Computed values

formula & space group & method & result \\
\hline
A15 Nb$_{3}$Si & Pm$\bar{3}$n & DFT (r2SCAN) & mean net atomic charge of Nb from Bader analysis 0.42 e; mean net atomic charge of Si from Bader analysis -1.25 e \\
orthorhombic Ti$_{2}$ScP & Cmcm & DFT (r2SCAN) & mean net atomic charge of Sc from Bader analysis 1.32 e; mean net atomic charge of Ti from Bader analysis 0.44 e; mean net atomic charge of P from Bader analysis -2.20 e \\
cubic SnAgCu$_{4}$ & F$\bar{4}$3m & DFT (r2SCAN) & mean net atomic charge of Cu from Bader analysis -0.09 e; mean net atomic charge of Ag from Bader analysis -0.02 e; mean net atomic charge of Sn from Bader analysis 0.40 e \\
SrSbTe2F & P4/nmm & r²SCAN+rVV10 & mean net atomic charge of Sr from Bader analysis 1.61 e; mean net atomic charge of Sb from Bader analysis 0.59 e; mean net atomic charge of Te from Bader analysis -0.66 e; mean net atomic charge of F from Bader analysis -0.87 e \\
hexagonal NbK$_{6}$P$_{4}$ & P6$_{3}$mc & r²SCAN+rVV10 & mean net atomic charge of K from Bader analysis 0.76 e; mean net atomic charge of Nb from Bader analysis 1.45 e; mean net atomic charge of P from Bader analysis -1.50 e \\
Mg2PdSi2 & C2/m & DFT (r2SCAN) & mean net atomic charge of Mg from Bader analysis 1.61 e; mean net atomic charge of Pd from Bader analysis -1.48 e; mean net atomic charge of Si from Bader analysis -0.87 e \\
Ta4Nb5Ru & P4/mmm & DFT (r2SCAN) & mean net atomic charge of Ta from Bader analysis -0.07 e; mean net atomic charge of Nb from Bader analysis 0.30 e; mean net atomic charge of Ru from Bader analysis -1.21 e \\
BaRh4Sn6 & I-42m & DFT (r2SCAN) & mean net atomic charge of Ba from Bader analysis 1.19 e; mean net atomic charge of Rh from Bader analysis -0.82 e; mean net atomic charge of Sn from Bader analysis 0.35 e \\